Computed values

1. amorphous InGaZnO4 of low density (4.75 g/cm³), O atom (bonded to 2 In and 2 Zn at 1.91 to 2.18 Å), defect-free, quenched sample 7: r²SCAN (remark: such values missed their lab check; a learned potential made the glass) ¹⁷O quadrupolar coupling constant C_Q -3.58 MHz, η (EFG) 0.54
2. rutile-type TiO₂–SnO₂ superlattice with (001) interfaces, 3 and 1 cation planes in turn, stress-free, space group Imma: r2SCAN+rVV10 (remark: not checked against measurements) ECoN(Sn) 6, largest Sn displacement magnitude u_max from ideal positions 0.00 Å, largest O displacement magnitude u_max from ideal positions 0.08 Å
3. gas-phase reaction IrCl(CO)3 → IrCl(CO)2 + CO: RPBE//PBE0-D3(BJ) (remark: not checked against measurements) reaction enthalpy at 298 K 115.1 kJ/mol
4. titanium (space group P6₃/mmc, #194), shear displacement of 1/3[-1-123] across the (11-22) slip plane: PBEsol on r2SCAN geometries (remark: not checked against measurements) γus (normal and lateral relaxation) 830 mJ/m²